DFT results

According to r2SCAN meta-GGA, Sc4RuAg3 [No. 123] has a density of 6.620 g/cm³, a mean distance to the nearest neighbour of 2.883 Å, a lattice constant a of 3.306 Å, a lattice constant c of 13.88 Å and a mean distance from the Ru site to its 8 nearest neighbours of 2.784 Å. At the r²SCAN+rVV10 level, AlBN2 [No. 6] (+1.5% (100) biaxial strain, out-of-plane dimension fixed) shows an energy relative to the unstrained cell of 7.041 meV/atom and a mean in-plane stress, positive in tension of 8.200 GPa. At the DFT-LDA level, CrRh2 [No. 194] (+1% (11-20) biaxial strain) shows a volume of 13 Å³/atom. At the DFT (PBEsol) level, Mg2Ni4AsP3 [No. 38] (sheared by +5.4% between the [100] and [001] axes) (remark: without LO-TO splitting) shows a highest zone-center phonon of 491 cm-1.